DFT results

DFT (r2SCAN) gives the Bi_Sb defect (5-fold site) in tetragonal Ba₂ScPd₄Sb₃ in P-4m2, tetragonal (16.7% Bi) an a-axis length of 4.688 Å, a unit-cell parameter c of 11.14 Å, a mean dopant-site bond length (CN = 5) of 2.843 Å and a volume change per atom of 1.133 %.

hybrid DFT (HSE06) gives the (010) facet of monoclinic Zn₅SeTe₄ in Cm, monoclinic (6.4 Å film) a computed bandgap of 2.44 eV.